DFT results

Na6CdI8 [Fm-3m]
functional: r2SCAN+rVV10 shifted to the HSE06 gap
direct optical absorption onset E_onset at 10 μm⁻¹: 4.69 eV
α_dir(589 nm): 0.00 per μm
limiting efficiency of a 0.5-micrometre-thick solar cell based on the direct absorption spectrum: 0.9 %

Hf3Mn7Fe2 [R-3m]
functional: r2SCAN meta-GGA
minimum Mn–Fe interatomic distance: 2.44 Å
distance between nearest manganese atoms: 2.48 Å
minimum Hf–Fe interatomic distance: 2.90 Å
minimum Hf–Mn interatomic distance: 2.93 Å

Cs2OsCl2F4 [No. 69]
functional: r2SCAN+rVV10
conduction-band effective mass: 21.00 m_e

CaScPt2Ga2 [No. 164]
functional: r2SCAN meta-GGA
L*: 77
a* coordinate in CIELAB color space: 9
color parameter b*: 7
chroma (C*ab): 11

Pd7GaAs2 [I4/mmm]
functional: r2SCAN meta-GGA
density of states at the Fermi level: 0.29 per eV per atom

MgHf4GaC2 [P-6m2]
functional: r2SCAN meta-GGA
density of states at the Fermi level with spin-orbit coupling: 0.41 per eV per atom

ScAgAl [No. 194]
functional: r2SCAN meta-GGA
interband part of Im ε(ω) at a photon energy of 3 eV: 9.3
interband part of Im ε(ω) at a photon energy of 5 eV: 9.5

Ca2Rh3AlSi4 [No. 115]
functional: r2SCAN meta-GGA
interband part of Im ε(ω) at a photon energy of 3 eV: 8.0
interband part of Im ε(ω) at a photon energy of 5 eV: 6.2

CrGe2F6 [No. 15]
functional: r2SCAN+U+rVV10
minimum Ge–F interatomic distance: 1.85 Å
minimum Cr–F interatomic distance: 1.97 Å

Cr(NH3)4(OH)Cl2·2H2O [No. 2]
functional: r2SCAN+U+rVV10
conduction-band effective mass at 4° from the c axis: 4.2 m_e
conduction-band effective mass at 13° from the a axis: 10 m_e

Pt2Cu3Au2 [No. 12]
functional: r2SCAN meta-GGA
density of states at the Fermi level with spin-orbit coupling: 0.38 per eV per atom

SrAuGe2 [No. 63]
functional: r2SCAN meta-GGA
density of states at the Fermi level with spin-orbit coupling: 0.36 per eV per atom

Ca2PdH6 [No. 139]
functional: r2SCAN meta-GGA
partial DOS of Ca 3d states at EF per eV and Ca atom: 0.084
partial DOS of Pd 4d states at EF per eV and Pd atom: 0.18
partial DOS of H 1s states at EF per eV and H atom: 0.034

ZrO2 [No. 62]
functional: r2SCAN shifted to the HSE06 gap
long-wavelength limit of the optical refractive index n∞: 2.10
electronic contribution to the dielectric constant: 4.42
index of refraction at 589 nm: 2.14
long-wavelength refractive-index anisotropy: 0.071
birefringence (λ = 589 nm): 0.077
Abbe's number: 42
measured: ZrO2 (phase not stated): refractive index 2.13, electronic permittivity 4.8 (from refractive index squared), size of the birefringence 0.07

Y6IrSb2 [No. 189]
functional: r2SCAN+rVV10
product of resistivity and electron mean free path along the least favourable axis: 66.4 ×10⁻¹⁶ Ω m²
degree of spin polarization of the current: 44 %

MgNi2O4 [No. 88]
functional: GW (G0W0 from r2SCAN)
theoretical band gap: 0.72 eV

Ho5In3 [No. 140]
functional: r2SCAN meta-GGA
L*: 76
a* coordinate in CIELAB color space: -2
color parameter b*: 6
chroma (C*ab): 7

Mn2Au [No. 139]
functional: r2SCAN meta-GGA
net magnetic moment μ: 0.00 μ_B/atom

LaIn3Te4 [No. 166]
functional: r2SCAN+rVV10
La 5d PDOS per atom integrated over occupied states: 1.9
La 4f PDOS per atom integrated over occupied states: 0.2
mean energy of the filled lanthanum 4f states measured from the Fermi level: -2.16 eV
In 5s PDOS per atom integrated over occupied states: 1.6
mean energy of the filled indium 5s states measured from the Fermi level: -4.27 eV
In 5p PDOS per atom integrated over occupied states: 1.4

TaAs [No. 109]
functional: r2SCAN meta-GGA
elastic shear modulus: 104 GPa
Young modulus: 264 GPa
Poisson coefficient: 0.27
density ρ: 12.2 g/cm3
hydrostatic bulk modulus: 186 GPa
A^U: 0.52

Er2Ru2O7 [Fd-3m]
functional: r2SCAN shifted to the HSE06 gap
remark: 4f levels left out
long-wavelength limit of the optical refractive index n∞: 2.56
electronic contribution to the dielectric constant: 6.57
index of refraction at 589 nm: 2.86
direct optical absorption onset E_onset at 1 μm⁻¹: 1.86 eV
theoretical absorption edge offset above Eg: 0.29 eV
direct optical absorption onset E_onset at 10 μm⁻¹: 2.04 eV

HfZr3N [Pm-3m]
functional: r2SCAN meta-GGA
interband part of Im ε(ω) at a photon energy of 0.5 eV: 38
interband part of Im ε(ω) at a photon energy of 0.75 eV: 34
interband part of Im ε(ω) at a photon energy of 1 eV: 35
interband part of Im ε(ω) at a photon energy of 1.25 eV: 24
interband part of Im ε(ω) at a photon energy of 1.5 eV: 21
interband part of Im ε(ω) at a photon energy of 2 eV: 19

KCuUS3 [No. 63]
functional: r2SCAN meta-GGA
Bader partial charge averaged over K sites: 0.84 e
Bader partial charge averaged over Cu sites: 0.45 e
Bader partial charge averaged over U sites: 2.08 e
Bader partial charge averaged over S sites: -1.12 e

LiInTe2 [No. 33]
functional: r2SCAN+rVV10
distance to the convex hull: 0.0 meV per atom
atomisation energy per atom: 3.06 eV atom⁻¹
density ρ: 4.77 g/cm3
formation enthalpy with spin-orbit coupling: -0.738 eV atom⁻¹
measured: LiInTe2 (tetragonal, I-42d): density 4.87 g/cm³

YPSe2S2 [No. 2]
functional: r2SCAN+rVV10 shifted to the HSE06 gap
long-wavelength limit of the optical refractive index n∞: 2.45
electronic contribution to the dielectric constant: 5.99
index of refraction at 589 nm: 2.60
long-wavelength refractive-index anisotropy: 0.161
birefringence (λ = 589 nm): 0.182
direct optical absorption onset E_onset at 1 μm⁻¹: 3.01 eV

K3CeBr6 [No. 14]
functional: r2SCAN+U
net magnetization: 0.031 T

příbramite (CuSbSe2)
functional: HSE06 hybrid DFT
theoretical Eg^dir: 1.30 eV
bandgap calculated with spin–orbit coupling (SOC): 1.16 eV
theoretical lowest direct bandgap including spin-orbit interaction: 1.21 eV
measured: optical gap 1.05 eV

Mn2Ni9Sn [P4/mmm]
functional: r2SCAN meta-GGA
Bader partial charge averaged over Mn sites: 0.68 e
Bader partial charge averaged over Ni sites: -0.21 e
Bader partial charge averaged over Sn sites: 0.55 e

Ca2Pt4Si3As [P-4m2]
functional: r2SCAN meta-GGA
E_f: -0.94 eV atom⁻¹

Sr3Fe2ScO9 [No. 164]
functional: r2SCAN+U
remark: metallic, and in good metals electrons carry most of the heat
B/G ratio: 1.72
longitudinal wave speed cL: 7.15 km/s
transverse sound velocity: 4.09 km/s
mean acoustic wave velocity: 4.54 km/s
Debye temperature: 593 K
minimum lattice thermal conductivity κ_min: 1.6 W/m·K

La4Pd5Cu2 [No. 10]
functional: r2SCAN meta-GGA
volume-normalized absorption cross section of a small nanosphere in water (400–700 nm): 16 μm²/μm³
volume-normalized absorption cross section of a small nanosphere in water (700–1350 nm): 7.3 μm²/μm³

Ca2Ga3Al2 [C2/m]
functional: r2SCAN meta-GGA
E_f: -0.40 eV atom⁻¹